First-principles data

θ-Al2O3 (C2/m, monoclinic), v_{Al}–F_{O} pair, ground-state structure at each charge state q | HSE (remark: not checked against measurements) | relaxation volume of the defect with charge -1, electron chemical potential at the VBM: -3.1 Å^3 | trace of the relaxation volume tensor for q = -1, EF at the CBM: -10.4 Å^3
zinc-blende SiGe, Mg_{i} defect, chemically ordered alloy, most stable configuration on the diffusion path | GGA-PBEsol (remark: not checked against measurements) | relaxation volume of the defect with charge +2, electron chemical potential at the VBM: 16.8 Å^3 | trace of the relaxation volume tensor for q = +2, EF at the CBM: 10.6 Å^3
theta-TaN, Si_{Ta} defect | GGA-PBEsol (remark: a doubtful electronic state; not checked against measurements) | defect relaxation volume: -1.5 Å^3 | slope of the defect formation energy versus biaxial strain in the (001) plane (tensile positive): 141 meV/% | slope of defect formation energy vs. axial tensile strain, uniaxial stress in the [100] direction: 50 meV/%
L12 Al3Sc, Co_{Al} defect | r²SCAN (remark: not checked against measurements) | defect relaxation volume: -5.1 Å^3 | local magnetic moment on the solute atom: 1.5 μ_B | defect-induced change in total magnetic moment: 1.5 μ_B | minimum dE_f/dε over defect orientations for biaxial tensile strain in the (001) plane: 44 meV/% | biaxial strain coefficient of the defect formation energy ((001) plane, tensile positive), highest value over all orientations: 53 meV/% | dE_f/dε for uniaxial stress ∥ [100] (ε > 0 in tension, min. over orientations): 15 meV/%
beta-Si3N4 (P6_3/m, hexagonal), Mg_{i} defect, minimum-energy geometry along the jump path | GGA-PBEsol (remark: not checked against measurements) | relaxation volume of the defect with charge +2, electron chemical potential at the VBM: 2.3 Å^3 | trace of the relaxation volume tensor for q = +2, EF at the CBM: 6.5 Å^3
cubic BN, C_{N} defect, ground-state structure at each charge state q | HSE (remark: not checked against measurements) | relaxation volume of the defect with charge 0: 2.2 Å^3 | formation energy sensitivity to equibiaxial tensile strain in the (001) plane for the defect with charge 0, ∂E_form/∂ε: -85 meV/% | rate of change of the formation energy with uniaxial-stress tensile strain along [110], q = 0, lowest value over orientations: -55 meV/% | highest slope of formation energy vs. tensile strain among defect orientations, uniaxial stress along [110], charge 0: -31 meV/%
β-Ga2O3 (C2/m, monoclinic), N_{O}–C_{O} pair, ground-state structure at each charge state q | r²SCAN (remark: not checked against measurements) | relaxation volume of the defect with charge +3, electron chemical potential at the VBM: 9.2 Å^3 | trace of the relaxation volume tensor for q = +3, EF at the CBM: 30.8 Å^3 | slope of defect formation energy vs. (001) biaxial tensile strain, charge state +3, Fermi level at VBM: -52 meV/% | formation energy change per unit tensile strain under [100] uniaxial stress, q = +3, EF at the valence band maximum: 68 meV/%
diamond cubic Si (Fd-3m), interstitial Ru, in its lowest form at each charge | r²SCAN (remark: the spin is unsure) | relaxation volume of the defect with charge +1, electron chemical potential at the VBM: 2.2 Å^3 | trace of the relaxation volume tensor for q = +1, EF at the CBM: -0.6 Å^3 | min. slope of formation energy vs. (001) biaxial tensile strain across orientational variants of the defect, q = +1, EF = VBM: -35 meV/% | biaxial strain coefficient of the defect formation energy ((001) plane, tensile positive), highest value over all orientations, charge state +1, Fermi energy at the valence-band edge: 20 meV/% | dE_f/dε for uniaxial stress ∥ [110] (ε > 0 in tension, q = +1, EF = E_VBM, min. over orientations): -17 meV/% | max. dE_f/dε over orientations (uniaxial stress ∥ [110], tensile ε > 0, q = +1, EF = E_VBM): 9 meV/%
Si2N2O (Cmc21), Ti on Si's site, in its lowest form at each charge | r²SCAN (remark: not checked against measurements) | relaxation volume of the defect with charge -1, electron chemical potential at the VBM: 13.7 Å^3 | trace of the relaxation volume tensor for q = -1, EF at the CBM: 3.0 Å^3
GaN, W_{i} defect, ground-state structure at each charge state q | HSE (remark: not checked against measurements) | relaxation volume of the defect with charge +3, electron chemical potential at the VBM: 21.3 Å^3 | trace of the relaxation volume tensor for q = +3, EF at the CBM: 39.6 Å^3 | slope of defect formation energy vs. (001) biaxial tensile strain, charge state +3, Fermi level at VBM: -491 meV/% | dE_f/dε for uniaxial stress ∥ [100] (ε > 0 in tension, q = +3, EF = E_VBM, min. over orientations): -185 meV/% | max. dE_f/dε over orientations (uniaxial stress ∥ [100], tensile ε > 0, q = +3, EF = E_VBM): -158 meV/%
W, Ag_{W} defect | GGA-PBEsol (remark: this method missed its lab check) | defect relaxation volume: 0.9 Å^3 | slope of the defect formation energy versus biaxial strain in the (110) plane (tensile positive): -21 meV/% | slope of defect formation energy vs. axial tensile strain, uniaxial stress in the [100] direction: -8 meV/%
Au, Y_{Au} defect | RPBE (remark: the same calculation in PBEsol missed its lab check) | defect relaxation volume: 8.9 Å^3 | slope of the defect formation energy versus biaxial strain in the (111) plane (tensile positive): -39 meV/% | slope of defect formation energy vs. axial tensile strain, uniaxial stress in the [100] direction: -5 meV/%
bixbyite In2O3 (Ia-3), interstitial O, in its lowest form at each charge | DD-r²SCAN (remark: not checked against measurements) | relaxation volume of the defect with charge +2, electron chemical potential at the VBM: 10.8 Å^3 | trace of the relaxation volume tensor for q = +2, EF at the CBM: 22.2 Å^3 | min. slope of formation energy vs. (001) biaxial tensile strain across orientational variants of the defect, q = +2, EF = VBM: -203 meV/% | biaxial strain coefficient of the defect formation energy ((001) plane, tensile positive), highest value over all orientations, charge state +2, Fermi energy at the valence-band edge: -46 meV/% | dE_f/dε for uniaxial stress ∥ [110] (ε > 0 in tension, q = +2, EF = E_VBM, min. over orientations): -82 meV/% | max. dE_f/dε over orientations (uniaxial stress ∥ [110], tensile ε > 0, q = +2, EF = E_VBM): 10 meV/%
monoclinic ZrO2, H_{i}–Al_{Zr} pair, ground-state structure at each charge state q | HSE (remark: not checked against measurements) | relaxation volume of the defect with charge 0: -2.3 Å^3 | formation energy sensitivity to equibiaxial tensile strain in the (001) plane for the defect with charge 0, ∂E_form/∂ε: 154 meV/% | ∂E_form/∂ε for [100] uniaxial loading with free lateral relaxation, tensile strain positive, charge 0: 9 meV/%
CuAu-I ordered InGaAs2, Ga_{As} defect, ordered alloy, lowest-energy configuration for each charge state | HSE (remark: not checked against measurements) | relaxation volume of the defect with charge 0: 1.8 Å^3 | formation energy sensitivity to equibiaxial tensile strain in the (001) plane for the defect with charge 0, ∂E_form/∂ε: 82 meV/% | minimum strain derivative of the defect formation energy over orientations, uniaxial tension along [100] of the tetragonal cell, charge state 0: -45 meV/% | maximum strain derivative of the defect formation energy over orientations, uniaxial tension along [100] of the tetragonal cell, charge state 0: 125 meV/%
theta-CuAl2, Sc_{Cu} defect | r²SCAN (remark: not checked against measurements) | defect relaxation volume: 18.5 Å^3 | slope of the defect formation energy versus biaxial strain in the (001) plane (tensile positive): -22 meV/% | slope of defect formation energy vs. axial tensile strain, uniaxial stress in the [100] direction: -7 meV/%
cubic Y2O3 (Ia-3), Cu on Y's site, in its lowest form at each charge | r²SCAN (remark: not checked against measurements) | relaxation volume of the defect with charge -1, electron chemical potential at the VBM: -3.0 Å^3 | trace of the relaxation volume tensor for q = -1, EF at the CBM: -7.4 Å^3
NiAl (Pm-3m, cubic), P_{Al} defect | r²SCAN | defect relaxation volume (216-site supercell): -1.8 Å^3 | minimum interatomic distance between the defect atom and Ni: 2.35 Å | net atomic charge of the P defect atom from Bader analysis: -0.55 e
HfZrO4 (Pc, monoclinic), Ge_{i} defect, chemically ordered alloy, most stable configuration on the diffusion path | GGA-PBEsol (remark: a rival form or path lies close; not checked against measurements) | relaxation volume of the defect with charge +4, electron chemical potential at the VBM: 19.9 Å^3 | trace of the relaxation volume tensor for q = +4, EF at the CBM: 28.9 Å^3
cassiterite (SnO2), F_{O} defect, ground-state structure at each charge state q | r²SCAN (remark: not checked against measurements) | relaxation volume of the defect with charge +1, electron chemical potential at the VBM: 0.6 Å^3 | trace of the relaxation volume tensor for q = +1, EF at the CBM: 9.2 Å^3 | slope of defect formation energy vs. (001) biaxial tensile strain, charge state +1, Fermi level at VBM: 6 meV/% | formation energy change per unit tensile strain under [100] uniaxial stress, q = +1, EF at the valence band maximum: 1 meV/%
Ni (Fm-3m, cubic), N–vacancy complex, FM, N coordinated by 5 Ni | RPBE (remark: rough, from a coarse k-mesh) | defect relaxation volume: 3.0 Å^3
cubic diamond (C), v_{C}–Al_{C} pair, ground-state structure at each charge state q | DD-r²SCAN | relaxation volume of the defect with charge -2, electron chemical potential at the VBM: 5.0 Å^3 | trace of the relaxation volume tensor for q = -2, EF at the CBM: 3.2 Å^3 | min. slope of formation energy vs. (001) biaxial tensile strain across orientational variants of the defect, q = -2, EF = VBM: -300 meV/% | biaxial strain coefficient of the defect formation energy ((001) plane, tensile positive), highest value over all orientations, charge state -2, Fermi energy at the valence-band edge: -238 meV/% | dE_f/dε for uniaxial stress ∥ [110] (ε > 0 in tension, q = -2, EF = E_VBM, min. over orientations): -306 meV/% | max. dE_f/dε over orientations (uniaxial stress ∥ [110], tensile ε > 0, q = -2, EF = E_VBM): 10 meV/%
HfSiO4 (I41/amd), interstitial Na, in the lowest form on its migration path | HSE (remark: not checked against measurements) | relaxation volume of the defect with charge +1, electron chemical potential at the VBM: 8.1 Å^3 | trace of the relaxation volume tensor for q = +1, EF at the CBM: 12.1 Å^3
wurtzite BeO (P63mc), interstitial P, in the lowest form on its migration path | r²SCAN (remark: a rival form or path lies close; not checked against measurements) | relaxation volume of the defect with charge -1, electron chemical potential at the VBM: 25.3 Å^3 | trace of the relaxation volume tensor for q = -1, EF at the CBM: 17.4 Å^3
ZnO, Bi_{Zn} defect, ground-state structure at each charge state q | r²SCAN (remark: not checked against measurements) | relaxation volume of the defect with charge +1, electron chemical potential at the VBM: 15.2 Å^3 | trace of the relaxation volume tensor for q = +1, EF at the CBM: 16.9 Å^3 | slope of defect formation energy vs. (001) biaxial tensile strain, charge state +1, Fermi level at VBM: -153 meV/% | formation energy change per unit tensile strain under [100] uniaxial stress, q = +1, EF at the valence band maximum: -40 meV/%
3C-SiC (F-43m), P on Si's site next to a vacancy of C, in its lowest form at each charge | HSE (remark: not checked against measurements) | relaxation volume of the defect with charge +2, electron chemical potential at the VBM: -1.7 Å^3 | trace of the relaxation volume tensor for q = +2, EF at the CBM: -2.5 Å^3 | slope of defect formation energy vs. (001) biaxial tensile strain, charge state +2, Fermi level at VBM: 32 meV/% | dE_f/dε for uniaxial stress ∥ [110] (ε > 0 in tension, q = +2, EF = E_VBM, min. over orientations): -29 meV/% | max. dE_f/dε over orientations (uniaxial stress ∥ [110], tensile ε > 0, q = +2, EF = E_VBM): 63 meV/%
Al3Ti (I4/mmm, tetragonal), Ti_{Al} defect, Wyckoff multiplicity 2, site symmetry 4/mmm, D0_22 structure | r²SCAN | defect relaxation volume (108-site supercell): 2.6 Å^3 | Q_Bader(Ti), antisite: 0.70 e | μ(Ti) of the antisite atom: 0.56 μ_B
Pd2Si (P-62m, hexagonal), Si_{i} defect, Si-Si split interstitial at an Si site, axis close to ⟨001⟩ | r²SCAN (remark: the crystal distorts easily, so it may depend on the cell; may depend on the cell's size) | defect relaxation volume (108-site supercell): 15.3 Å^3 | Q_Bader(Si_i): 0.84 e
Mo5Si3 (I4/mcm), off-center N on Si's site, the 4a Si site | r²SCAN (remark: another form has nearly the same energy) | defect relaxation volume (192-site supercell): -2.0 Å^3 | minimum interatomic distance between the defect atom and Si: 1.75 Å | displacement of the N defect atom from its site center: 0.89 Å | net atomic charge of the N defect atom from Bader analysis: -1.80 e
AlN, v_{N}–Ge_{Al} pair, ground-state structure at each charge state q | r²SCAN (remark: not checked against measurements) | relaxation volume of the defect with charge +1, electron chemical potential at the VBM: 1.2 Å^3 | trace of the relaxation volume tensor for q = +1, EF at the CBM: 8.0 Å^3 | slope of defect formation energy vs. (001) biaxial tensile strain, charge state +1, Fermi level at VBM: 62 meV/% | dE_f/dε for uniaxial stress ∥ [100] (ε > 0 in tension, q = +1, EF = E_VBM, min. over orientations): 0 meV/% | max. dE_f/dε over orientations (uniaxial stress ∥ [100], tensile ε > 0, q = +1, EF = E_VBM): 66 meV/%
B2 RuAl (Pm-3m, cubic), Ga_{Ru} defect | GGA-PBEsol (remark: not checked against measurements) | defect relaxation volume: 2.8 Å^3 | slope of the defect formation energy versus biaxial strain in the (001) plane (tensile positive): -41 meV/% | slope of defect formation energy vs. axial tensile strain, uniaxial stress in the [100] direction: -14 meV/%
MgO, v_{Mg}–N_{O} pair, ground-state structure at each charge state q | r²SCAN (remark: not checked against measurements) | relaxation volume of the defect with charge -1, electron chemical potential at the VBM: 4.5 Å^3 | trace of the relaxation volume tensor for q = -1, EF at the CBM: -5.3 Å^3